amorphous InGaZnO₄ quenched at 3 K/ps, O atom (bonded to 2 Ga and 1 Zn; 2.71 Å from the defect) at interstitial H (charge -1; as H on metal; nearest metals Ga at 1.6 Å, In at 2.1 Å, Zn at 2.6 Å, Zn at 3.2 Å and Zn at 3.3 Å); r²SCAN (remark: such values missed their lab check; a learned potential made the glass; usually not the lowest form at this charge; includes a lasting rearrangement of the glass); electric quadrupole coupling constant C_Q of the O-17 nucleus: 5.13 MHz; quadrupole asymmetry parameter η: 0.12
gaseous SiH2(nPr), name: dihydrido(propyl)silicon; PBE0-D3(BJ)//ωB97X-D3(BJ) (remark: this method's mean absolute error is over its lab check's limit); adiabatic EA: 1.12 eV
amorphous phase of In-Ga-Zn-O with 1:2:1 cation stoichiometry, O atom (bonded to 2 Ga and 1 Zn; 3.17 Å from the defect) at an O vacancy (charge +2; the missing O was bonded to 3 Ga; nearest metals Ga at 2.5 Å, Ga at 2.7 Å, Ga at 3.3 Å, Zn at 3.3 Å and Zn at 3.4 Å); r²SCAN (remark: such values missed their lab check; a learned potential made the glass; includes a lasting rearrangement of the glass); electric quadrupole coupling constant C_Q of the O-17 nucleus: 4.20 MHz; quadrupole asymmetry parameter η: 0.61
elemental silicon, Ga-Al pair (Ga_Si–Al_Si), charge -1, spin 1/2, about C3v symmetry, nucleus: Si with 4 Si at 2.35 to 2.36 Å, 7.85 Å from the atom with the most spin, mean of 3 alike; PBEsol on HSE06 geometries; Voronoi atomic spin population ρ: 0.010 electrons
Mg+Ti co-substituted GaN in the zinc blende structure (cation site fractions: Mg 12.5%, Ti 12.5%), zero external stress, random alloy modelled by one Ga₃₆Mg₆Ti₆N₄₈ SQS; HSE06 on r2SCAN+rVV10 geometries (remark: not checked against measurements); total energy relative to the wurtzite structure: 7.1 meV per formula unit
gaseous Ni(acac)2, name: bis(acetylacetonato)nickel; ωB97X-D3(BJ) (remark: a ground state's spin is unsure); Hirshfeld charge on Ni: 0.29 e; Hirshfeld charge on each acetylacetonato ligand: -0.15 e
N_O in amorphous In-Zn oxide (In:Zn = 1:3), O site originally coordinated by four Zn atoms at 1.96, 1.96, 2.00 and 2.05 Å; HSE (remark: a learned potential made the glass; not checked against measurements, and a related check on crystals missed; the RPA puts such levels lower in energy; one site in one model); E_CBM - E(1+/1-): 0.96 eV
H-Ge(100) surface (2×1, 1 H on each dimer atom), etch step (*Ge)2GeF2 + HCl(g) → (*Ge)GeClF2 + *GeH (HCl breaking the Ge-Ge back bond; once the site has reacted with 1 HF), periodic slab with a lateral area of 1.28 nm²; HSE06-D3(BJ)//r2SCAN+rVV10 with a ωB97M-V cluster correction (remark: r2SCAN+rVV10 missed its lab check on barriers); Ea (from the adsorbed state): 2.20 eV; ΔE‡ measured from the separated reactants: 1.92 eV; reverse activation barrier: 2.13 eV
removal of one neutral CO fragment from the free Mo(C₄H₆)(CO)⁻ ion to leave Mo(C₄H₆)⁻, ligand: butadiene; ωB97M-V//ωB97X-D3(BJ) (remark: not checked against measurements; a ground state's spin is unsure); dissociation energy (T = 0 K): 2.05 eV
reaction of F⁻ with the SiGe oxide cluster model Si(OH)₃-OGe(OH)₃ that breaks the Si–O bond in aqueous solution, extra explicit waters: 3, etchant: 1 M, mechanism: associative; r2SCAN-D4/SMD//B3LYP-D4 (remark: this method missed its lab check); ΔG of the reactant complex vs. separated reactants (25 °C): -10.7 kJ mol⁻¹; ΔG‡(TS1) vs. separated reactants (Si–F formation, 25 °C): 25.5 kJ mol⁻¹; Gibbs free energy change for forming the intermediate adduct from the separated reactants at 25 °C: 4.4 kJ mol⁻¹; G_rel(TS2) at 25 °C (Si–O bond rupture, isolated reactants = 0): 39.0 kJ mol⁻¹; ΔG(separated reactants → product complex) at 25 °C: 7.0 kJ mol⁻¹
bond-breaking step C₂H₂* → CHC* + H* on oxygen-precovered molybdenum (110), 10.7 O nm⁻², simulation cell of 1.12 nm² in the surface plane; harmonic transition-state theory on r2SCAN+rVV10//rev-vdW-DF2 (remark: the same calculation in rev-vdW-DF2 missed its lab check on clean surfaces' barriers; the layer rearranges into a lower form than its reference; the layer has a lower arrangement that the search missed; the layer rearranges into a higher form than its reference, and a lower one may exist); log10 of the reverse rate constant in s⁻¹ at 300 °C, per site at unit coverages: 4.9
Sn in place of one Si atom in the top plane of the Ru/Si-terminated CsCl-type RuSi(110) surface; rev-vdW-DF2 (remark: this method missed its lab check on pure metals); formation energy of substitutional Sn on the Si site (relative to bulk solid α-Sn and Si): -0.30 eV; solute segregation energy (zero at the corresponding site 4.2 Å deep, negative where this site is more stable): -2.48 eV